Calculated properties

Calculations on Co2CaGe2 in I4/mmm, No. 139 with r2SCAN+rVV10 yield a volume of 15.8 Å³/atom.
With r2SCAN+rVV10, we obtain for the (111) surface of Al2RhLi in Fm-3m, No. 225 (alternate slab termination) a surface energy of 1.55 J/m2.
With r2SCAN+rVV10, we obtain for LuGaCl in P-3m1 a barrier to sliding of 1.61 meV/Å² and a barrier to sliding, at the harder gap if there are two of 1.61 meV/Å².
Calculations on the (114) surface of Sn3Li in I4/mmm, No. 139 with r2SCAN+rVV10 yield a surface energy of 0.49 J/m2.
Calculations on the (10-17) surface of AgBa2O2Cl in R-3m, No. 166 with r2SCAN yield a surface energy of 0.47 J/m2.
With r2SCAN+rVV10, we obtain for the (10-17) surface of Ba2CuO2Br in R-3m a surface energy of 0.55 J/m2.
Calculations on SrAlGeH in P3m1 with HSE06 yield a computed least direct gap of 1.79 eV.
Calculations on Mg2LaSi2 in P4/mmm, No. 123 with r2SCAN yield a density of 3.73 g/cm³, an energy above competing phases of -26 meV/atom, a cohesive energy of 3.86 eV/atom and a states at Fermi level of 0.30 per eV per atom.
Calculations on AlHfAu2 in Fm-3m, No. 225 with r2SCAN+rVV10 yield an energy of formation of -0.52 eV/atom.
Calculations on Ir2CaGe2 in I4/mmm, No. 139 with r2SCAN+rVV10 yield a density of 10.68 g/cm³, an energy above competing phases of -104 meV/atom, a cohesive energy of 5.83 eV/atom and a states at Fermi level of 0.25 per eV per atom.
Calculations on Sn2RhSr in Cmcm, No. 63 with r2SCAN+rVV10 yield a computed band gap of 0.00 eV.
With r2SCAN, we obtain for Ta3YO9 in P21/m, No. 11 a density of 8.00 g/cm³, an energy above competing phases of 1 meV/atom and a cohesive energy of 7.40 eV/atom.